Simulation summary

| crystal | space group | case | experiment | functional | result |
|---|---|---|---|---|---|
| InGaN2 | P-4m2, No. 115 | - | - | PBEsol | ρ 6.628 g/cc; average nearest-neighbor distance ⟨dNN⟩ 2.014 Å; length of lattice vector a 3.337 Å; unit cell dimension c 4.783 Å; average N-site bond length (4 nearest neighbors) 2.056 Å |
| SnZnSe2 | P-6m2, No. 187 | - | - | r2SCAN+rVV10 | ρ 4.673 g/cc; average nearest-neighbor distance ⟨dNN⟩ 2.544 Å; length of lattice vector a 3.969 Å; unit cell dimension c 17.82 Å; average Se-site bond length (3 nearest neighbors) 2.544 Å |
| cubic perovskite rubidium cadmium trifluoride | - | - | density 4.971 g/cm³ (perovskite (cubic), 298 K, X-ray), a = 4.398 Å (cubic perovskite, x-ray diffraction) | PBE | ρ 4.643 g/cc; average nearest-neighbor distance ⟨dNN⟩ 2.437 Å; length of lattice vector a 4.500 Å; average Rb-site bond length (12 nearest neighbors) 3.182 Å |
| HfPtS2Se2 | P3m1, No. 156 | - | - | PBE+D3(BJ) | ρ 7.520 g/cc; average nearest-neighbor distance ⟨dNN⟩ 2.526 Å; length of lattice vector a 3.657 Å; unit cell dimension c 11.35 Å; average Hf-site bond length (6 nearest neighbors) 2.549 Å |
| dipotassium hexachlorotungstate | Fm-3m, No. 225 | - | a = 9.88 Å (K2PtCl6 type) | PBE | ρ 3.146 g/cc; average nearest-neighbor distance ⟨dNN⟩ 2.639 Å; length of lattice vector a 10.01 Å; average K-site bond length (12 nearest neighbors) 3.540 Å |
| α-lead monoxide | P4/nmm, No. 129 | - | density 9.35 g/cm³ (litharge (tetragonal)), a = 3.975, c = 5.023 Å (red, tetragonal, 300 K) | rev-vdW-DF2 | ρ 9.045 g/cc; average nearest-neighbor distance ⟨dNN⟩ 2.341 Å; length of lattice vector a 4.033 Å; unit cell dimension c 5.039 Å; minimum Pb–neighbor distance d_min 2.341 Å |
| dibarium silicide | Fm-3m, No. 225 | -1.5% isotropic strain within the (001) plane | - | PBEsol | ρ 4.284 g/cc; average nearest-neighbor distance ⟨dNN⟩ 3.366 Å; distance from barium to the closest atom in its first coordination shell 3.366 Å; longest Ba bond length in the first coordination shell 3.366 Å; lattice strain perpendicular to the (001) planes 0.679 % |
| platinum(IV) sulfide | Pa-3, No. 205 | - | PtS2 (hexagonal, P-3m1): density 7.66 g/cm³ (powder) | r2SCAN+D3(BJ) | ρ 8.653 g/cc; average nearest-neighbor distance ⟨dNN⟩ 2.395 Å; length of lattice vector a 5.838 Å; minimum Pt–neighbor distance d_min 2.395 Å |